{"compound": "Al1 Co2 Si3", "space_group": "Pn-3m", "method": "PET-OMAD-S (machine-learned potential)", "volume [Å³/atom]": 13}